Calculated properties

- amorphous InGaZnO4, O atom (bonded to 1 In, 1 Ga and 1 Zn; 3.19 Å from the defect) at an O vacancy holding one H (charge -1; as H on metal; the missing O was bonded to 2 In and 2 Zn; nearest metals In at 2.0 Å, Zn at 2.0 Å, In at 2.5 Å, Zn at 2.8 Å and Ga at 3.6 Å): LAK on r²SCAN geometries (remark: such values missed their lab check; a learned potential made the glass; it may ionize in a larger cell; metals trap two of the electrons, and in HSE06 such forms are almost never as stable as charge +1) nuclear quadrupole coupling constant C_Q of ¹⁷O 4.61 MHz